Computed values

Formula; Symmetry; Theory; Remark; Magnetic moment [Bohr magnetons per atom]
N2ScTi; C2/m; r2SCAN; -; 0.00
BaO9Si4; P-6c2; r2SCAN+rVV10; -; 0.00
GaGe3Sr3; C2/m; r2SCAN; -; 0.00
SbAs2S4; P1; r2SCAN+rVV10; -; 0.00
Y6NiSi2S14; P3; r2SCAN; the magnetic order is undecided; 0.09
EuGd3S4; R-3m; r2SCAN; -; 0.00
HgPd2Te3; P-3m1; r2SCAN+rVV10; -; 0.00
hexagonal Si2W; -; r2SCAN; -; 0.00
Al2B6Sc; Pbam; r2SCAN; -; 0.00
AuBaSi3Sr; Cmme; r2SCAN; -; 0.00
AlCa2CrO5; Ima2; r2SCAN; -; 0.00
Ag3Ba2Hg2; Cmcm; r2SCAN; -; 0.00